Simulation summary

Task: estimate the HSE06 result for orthorhombic TaFe2Ni2Zn [#44] ((1+1) SL).
Answer: net moment 1.08 μB per atom

Q: What does BEEF-vdW give for tetragonal Rb2SrCaP2 [#115]?
A: The elastic constant C33 is 35.34 GPa, the elastic constant C44 is 5.21 GPa, the highest zone-centre vibration of the computed cell is 220.4 cm⁻¹, the Poisson's ratio (Hill average) is 0.297, the longitudinal speed of sound in a polycrystal is 3.515 km/s and the transverse speed of sound in a polycrystal is 1.888 km/s.

Task: estimate the optB88-vdW result for monoclinic Zn2GaMg [#12].
Answer: calculated band gap 0.00 eV

Task: estimate the PET-OMat-S (machine-learned potential) result for tetragonal Sc4FeCo [#97].
Answer: elastic constant C44 6.40 GPa, highest zone-centre vibration of the computed cell 236.6 cm⁻¹ and Poisson's ratio (Hill average) 0.399

Q: What does PBEsol give for monoclinic BaLiAgGa [#11] ((2+2) SL)?
A: The volume is 25.7 Å³ per atom.

Q: What does r2SCAN+D3(BJ) give for a sheet of TaSe2 (two layers, parallel, Se over a deeper Se)?
A: The calculated band gap is 0.00 eV.

Q: What does PET-OMAD-S (machine-learned potential) give for YPtSi2 [Cmcm]?
A: The shear modulus (Hill average) is 44.05 GPa, the Young's modulus (Hill average) is 118.5 GPa, the Poisson's ratio (Hill average) is 0.345, the longitudinal speed of sound in a polycrystal is 4.828 km/s, the transverse speed of sound in a polycrystal is 2.350 km/s and the elastic Debye temperature is 301.6 K.

Task: estimate the PBEsol result for hexagonal PdRu [#187] ((3+3) SL).
Answer: volume 13.9 Å³ per atom

Task: estimate the r2SCAN result for YCoFeSiGe [Pmn21] (2 + 2 superlattice).
Answer: volume 15.1 Å³ per atom

Q: What does PBEsol give for CdHgSe2 [P-4m2] (3 + 3 superlattice)?
A: The bulk modulus is 52 GPa.

Q: What does optB88-vdW give for rhombohedral TaWS4 [#160] ((2+2) SL)?
A: The density of states within about 0.4 eV of the Fermi level is 0.336 states/eV per atom.

Q: What does PBEsol give for V2Cu2AlIn [P4/nmm] (2 + 2 superlattice)?
A: The density of states within about 0.4 eV of the Fermi level is 0.576 states/eV per atom.

Task: estimate the PBEsol result for rhombohedral Hf2Sc2IrNi2Zn [#166] ((2+2) SL).
Answer: density of states within about 0.4 eV of the Fermi level 0.739 states/eV per atom

Task: estimate the PBEsol result for monoclinic Ba2Sr2AgAuO4F2 [#12] ((4+4) SL).
Answer: volume 20.5 Å³ per atom

Q: What does rSCAN give for tetragonal CuBSeS [#81] ((2+2) SL)?
A: The calculated band gap is 1.84 eV.

Q: What does r2SCAN give for CoZnSn [Amm2]?
A: The energy of formation is 0.03 eV per atom.

Q: What does r2SCAN give for CrIrCo [P21/m]?
A: The density of states within about 0.4 eV of the Fermi level is 0.967 states/eV per atom.

Task: estimate the PBEsol result for LaGaTeSe [Pm] (2 + 2 superlattice).
Answer: median energy of the optical transitions 3.147 eV

Task: estimate the DSH result for GdInO3 [P-3m1] (2 + 2 superlattice).
Answer: largest spin moment on one atom 6.923 μB

Q: What does MACE-MPA-0 (machine-learned potential) give for rhombohedral Ca2Co3Pb [#166]?
A: The bulk modulus is 67 GPa.

Q: What does SCAN give for orthorhombic CrFeIr6 [#51] ((2+2) SL) (remark: not the ground state)?
A: The net moment is 0.58 μB per atom.

Task: estimate the r2SCAN result for CuAl2-type dimolybdenum boride.
Answer: energy of formation -0.33 eV per atom
Experimentally, it has a formation enthalpy of -106.8 kJ/mol (tetragonal).

Task: estimate the PBEsol result for tetragonal Zr2Sc2Co3Ga [#123] ((4+4) SL).
Answer: energy of formation -0.40 eV per atom

Task: estimate the rev-vdW-DF2 result for a 2D form of PbAt2 (bilayer, 180° twist, At on top of Pb).
Answer: ionization potential 6.03 eV